Crystal; Space group; Theory; Remark; Energy of mixing from CdNSe3 and CdNS3 in the R-3 structure [meV/atom]
triclinic ordered CdNSe0.5S2.5; No. 1; r2SCAN; doubtful: it includes the strain energy of another functional's geometry; -0.874
triclinic ordered CdNSe1.5S1.5; No. 1; optB88-vdW; doubtful: it includes the strain energy of another functional's geometry; -4.215